NH2 adsorbed on Si(100)-(2×1), with one NH2 and one H on each dimer, and every NH2 on the same side of the row, coverage 0.85 per nm², intact by r²SCAN+rVV10 (remark: at best metastable, as a reacted form is lower in r2SCAN+rVV10; a bond of the surface opens) => vacuum level shift on adsorption -0.32 eV, magnitude of the adsorbate's Hirshfeld spin moment 0.03 μB